First-principles data

Within r2SCAN meta-GGA, an ordered alloy with Si on 1 of 2 Ge sites in Ge in Fd-3m (neutral GeSi cell of symmetry F-43m, in shear on (111) along [11-2], other stresses relaxed) is found to have a shortest Ge–Si bond length at peak stress among bonds present in the unstrained crystal of 2.38 Å and a largest separation of initially neighbouring germanium and silicon atoms at the highest stress reached of 2.46 Å.